First-principles data

DFT-HSE06 gives Hf on Al's site next to a vacancy of Al in theta-Al2O3 in C2/m (charge -1, spin 1/2, on the Al site with 4 O at a mean 1.77 Å and the Al site with 6 O at a mean 1.93 Å, about Cs symmetry, nucleus: Al with 4 O at 1.75 to 1.80 Å, 3.13 Å from the atom with the most spin, mean of 2 alike) a quadrupole coupling eQVzz/h of ²⁷Al of 5.66 MHz, a field-gradient asymmetry η of 0.44 and a net spin on the atom (in its Voronoi cell) of -0.001 electrons. transition-state theory on r²SCAN+rVV10 predicts that the reaction Si-O + NH3 → Si-NH2 + H-O of one molecule with one Si-O bond in densified a-SiO2 (scissile bond of 1.63 Å chosen to give a low-energy product, attacked Si center 4-fold coordinated by O, departing O 2-fold by Si with a bond angle of 138°) (remark: not checked against measurements; the glass is a bond-switching model; other bonds change too; no tunnelling or back reaction) has a log10 of the rate per bond in s⁻¹ (in equilibrium with the gas at 1 bar, 400 °C) of -4.8 and a log10 of the rate per bond in s⁻¹ (in equilibrium with the gas at 1 bar, 900 °C) of -0.8. harmonic transition-state theory on optB88-vdW//rev-vdW-DF2 predicts that the elementary step CH3CH(CH3)OH* → CH3C(CH3)OH* + H* on N(CH3)2-covered Mo(110) with 4.5 preadsorbed N(CH3)2 per nm² (surface cell area 1.12 nm²) (remark: the same calculation in rev-vdW-DF2 missed its lab check on clean surfaces' barriers; the layer rearranges into a higher form than its reference, and a lower one may exist; may be too fast, as any rise to the separated fragments isn't counted) has a log10 of the forward rate constant in s⁻¹ (200 °C) of -6.9, a log10 of the forward rate constant in s⁻¹ (300 °C) of -3.9, a log10 of the forward rate constant in s⁻¹ (400 °C) of -1.7 and a log10 of the reaction probability per collision from the gas (300 °C, if the layer doesn't block it) of -16.0. transition-state theory on RPBE with r²SCAN+rVV10's prefactor gives a single Sb adatom at a close-packed step of Al(100) (remark: the same calculation in r2SCAN+rVV10 missed its lab check on barriers) a rate per path of descending the step by a hop (25 °C) of 0.23 s⁻¹, a rate per path of descending the step by a hop (100 °C) of 88 s⁻¹, a rate per path of descending the step by a hop (250 °C) of 77000 s⁻¹ and a rate per path of descending the step by a hop (400 °C) of 3.3e+06 s⁻¹.